First-principles data

Compound & Symmetry & Case & Theory & Remark & me* [m₀] & observed \\
\hline
15R-carborundum & No. 160 & - & PBEsol & - & 0.35 & electron mass = 1 m_e (15R) \\
Bi1 K1 O6 Sr1 Ti1 & No. 216 & - & vdW-DF & - & 0.33 & - \\
HfZrO4 & Pc & +2% biaxial strain in the (100) plane & r2SCAN & - & 1.20 & - \\
Al3 B1 N6 Sc2 & No. 8 & - & PBE & - & 0.81 & - \\
La1 O6 Sc2 Y1 & No. 123 & - & revPBE & - & 0.62 & - \\
Ga1 In1 O3 & No. 161 & -1.5% biaxial strain in the (0001) plane & WC & - & 0.18 & - \\
β-magnesium dichloride & No. 164 & +1% biaxial strain in the (0001) plane & LDA & - & 0.35 & - \\
O6 Pb2 Sn1 Ti1 & No. 160 & - & PBEsol & - & 0.85 & - \\
BaPb2As2O8 & P1 & -2% biaxial strain in the (010) plane & PBEsol & - & 0.51 & - \\
Al1 Ga1 N3 Sc1 & No. 44 & - & LDA & - & 0.48 & - \\
Al2 Hf1 O6 Sr1 & No. 44 & - & PBEsol & - & 1.16 & - \\
Mg1 O2 Sn1 & No. 99 & - & revTPSS & - & 0.63 & - \\
β-Y2Si2O7 & C2/m & +2% uniaxial strain along [001] & PBEsol & - & 0.50 & - \\
O9 Pb3 Sn2 Zr1 & No. 25 & -0.5% biaxial strain in the (001) plane & PBEsol & - & 0.40 & - \\
Al1 Br2 Cl2 Cu1 & No. 8 & +1% uniaxial strain along [010] & LDA & - & 0.36 & - \\
Al2 La1 O6 Y1 & No. 123 & - & r2SCAN & - & 0.51 & - \\
K2SeBr6 & Fm-3m & -1% uniaxial strain along [110] & LDA & doubtful & 0.26 & - \\
AgInAsI & R3m & -4.5% biaxial strain in the (11-20) plane, other dimensions held & LDA & doubtful: the gap is so narrow that the bands may be inverted & 0.03 & - \\
As1 Ga4 P2 Sb1 & No. 111 & - & LDA & doubtful: the gap is so narrow that the bands may be inverted & 0.04 & - \\
SnAl2HfO6 & P4/mmm & - & PBE & - & 0.49 & - \\
Al1 In1 O4 Zn1 & No. 160 & +2% biaxial strain in the (0001) plane & PBE & - & 0.24 & - \\
Cd4 Hg1 Te6 Zn1 & No. 6 & - & PBEsol & - & 0.04 & - \\
NaAuF4 & I4/mcm & +2% biaxial strain in the (110) plane, other dimensions held & PBE & doubtful & 2.80 & - \\
cesium hexaiodostannate(IV) double perovskite & - & -0.75% uniaxial strain along [111] & TPSS & - & 0.27 & - \\